[G0W0 with spin-orbit coupling] LiSrAgSiS₄ in I4̄: calculated bandgap energy = 3.6 eV
[r2SCAN] Hf₅ZrN₃(001) surface in C2/m: work function φ = 4.0 eV
[the study of adsorption in BEEF-vdW (on RPBE's structures)] BaNiSi(100) surface in P2₁/c, slab: large: σ_BEEF-vdW(ΔE_ads(O)) = 0.41 eV
[r²SCAN+rVV10] LiSO₃F in C2/m: formation energy per atom = -2.0 eV atom⁻¹